perovskite BaSnO3 ((110) film at +2% biaxial strain, space group Cmmm) was studied in r2SCAN+rVV10 (remark: not checked against measurements), where its total-energy difference (strained minus stress-free cell) equals 55.6 meV per formula unit and its average in-plane stress (tensile positive) equals 6.2 GPa.

Al-substituted rutile TiO2 (16-f.u. supercell, 2 Al_Ti, 1 oxygen vacancy) (lowest arrangement found, (100) film at -2% biaxial strain, space group Cm) was studied in DFT (LDA) (remark: not checked against measurements; the rutile cell can't hold a distortion that may lower it), where its total-energy difference (strained minus stress-free cell) equals 23.4 meV per formula unit and its average in-plane stress (tensile positive) equals -6.3 GPa.

LaScO3 crystallized in a perovskite lattice ((110) film at 0% biaxial strain, space group P-1) was studied in DFT-PBEsol (remark: not checked against measurements), where its total-energy difference (strained minus stress-free cell) equals 4.0 meV per formula unit and its average in-plane stress (tensile positive) equals -0.1 GPa.

SrTiO3 crystallized in a perovskite lattice ((111) film at -3% biaxial strain, space group C2/m) was studied in DFT (LDA) (remark: not checked against measurements), where its total-energy difference (strained minus stress-free cell) equals 124.8 meV per formula unit and its average in-plane stress (tensile positive) equals -12.2 GPa.

rutile TiO2 with 1 Sn for Ti in 8 formula units ((110) film clamped to the lattice of RuO2, space group C2/m) was studied in DFT (LDA) (remark: not checked against measurements), where its total-energy difference (strained minus stress-free cell) equals 73.7 meV per formula unit, its average in-plane stress (tensile positive) equals 1.4 GPa, its film in-plane strain set through the basal cell parameter (positive in tension) equals -3.22 % and its imposed in-plane lattice strain via the c-axis length (+ = tensile) equals 4.21 %.

Within DFT (LDA), La/Al co-doped SrTiO3 perovskite (1 La replacing Sr and 1 Al replacing Ti per 4 f.u.) (lowest arrangement found, (110) film clamped to the lattice of SrRuO3, space group P1) (remark: not checked against measurements; for one orientation of the dopants) is found to have a total-energy difference (strained minus stress-free cell) of 11.3 meV per formula unit, an average in-plane stress (tensile positive) of 3.1 GPa and an externally imposed biaxial lattice strain (tension taken as positive) of 1.01 %.

anatase TiO2 with 2 Al for Ti and 1 O vacancy in 8 formula units (lowest arrangement found, (001) film at +2% biaxial strain, space group P-1) was studied in DFT (LDA) (remark: not checked against measurements), where its total-energy difference (strained minus stress-free cell) equals 13.0 meV per formula unit and its average in-plane stress (tensile positive) equals 2.8 GPa.

Within DFT-PBEsol, rutile-structured TiO2 ((001) film strained 25% of the way to the lattice of SnO2, space group I212121) (remark: not checked against measurements; its symmetry isn't settled) is found to have a total-energy difference (strained minus stress-free cell) of 5.8 meV per formula unit, an average in-plane stress (tensile positive) of 3.0 GPa and an externally imposed biaxial lattice strain (tension taken as positive) of 0.96 %.